Crystal, Symmetry, System, Theory, Remark, Result
monoclinic HfO2, P21/c, "Mg on Hf's site next to Ta on Hf's site, charge -1, atom: Ta with 7 O at 1.90 to 2.24 Å, part of the defect", r2SCAN ΔSCF, "such values missed their lab check, which had only other elements; the frozen core may make Ta's shifts 10 to 20% too large", ΔE_B(Ta 4f) relative to Ta_Hf (q = +1) -0.58 eV; initial-state contribution to the Ta 4f core-level shift relative to substitutional Ta on the Hf site in charge state +1 -0.61 eV; final-state contribution to the Ta 4f core-level shift relative to Ta on the Hf site in charge state +1 0.03 eV
m-HfO2(001) between two TaN(001) contacts, -, Ta atom (bonded to 1 C at 1.95 Å and 4 N at 2.05 to 2.70 Å; bonded to the added C; 0.3 Å outside the electrode's outer plane) at C on O's site (2.2 Å into the monoclinic HfO2(001) from the electrode's outer plane) in a stack, PBEsol ΔSCF on r2SCAN geometries, "atoms' shifts narrowly missed their lab check; one small model of the interface; the stack has a lower, rebuilt form", "E_B(Ta 4f, with defect) − E_B(Ta 4f, same atom without defect) -0.53 eV; contribution of initial-state effects to the tantalum 4f XPS shift compared with the same atom without the defect -0.69 eV; final-state contribution to the Ta 4f core-level shift relative to the same atom without the defect 0.16 eV"
amorphous Al2O3 sandwiched between TaN(001) electrodes with 4.8 additional O atoms/nm², -, Ta atom (bonded to 1 C at 1.82 Å and 5 N at 2.14 to 2.67 Å; bonded to the added C; 0.3 Å outside the electrode's outer plane) at C on O's site (2.1 Å into the amorphous Al2O3 from the electrode's outer plane) in a stack, LAK ΔSCF on r2SCAN geometries, "atoms' shifts narrowly missed their lab check; one small model of the interface; the stack has a lower, rebuilt form", "E_B(Ta 4f, with defect) − E_B(Ta 4f, same atom without defect) -1.41 eV"
ordered Hf0.5Zr0.5O2, #7, "Ta_Hf-Sc_Hf, polar orthorhombic phase, Hf and Zr in alternate (001) planes, charge 0, atom: Ta with 7 O at 1.94 to 2.21 Å, part of the defect", PBEsol ΔSCF on r2SCAN geometries, "such values missed their lab check, which had only other elements; the frozen core may make Ta's shifts 10 to 20% too large", ΔE_B(Ta 4f) relative to Ta_Hf (q = +1) -0.18 eV